Calculated properties

[r2SCAN+rVV10] OH-terminated α-cristobalite SiO2(101) with 4.9 single Si-OH groups per nm², band of the skeletal bend at C bonded to O and Ru (mixed with the skeletal bend at Ru bonded to six C and O; the highest in wavenumber of 3 such; 2 modes per cell) at the reacting site after the step Ru(chd)(CO)3 → Ru(chd)(CO)2* + CO (chd = 1,3-cyclohexadiene), computational cell 1.6 nm² in area (remark: not checked against measurements; the product may have lower forms): out-of-plane IR intensity per cell = 9.0 km/mol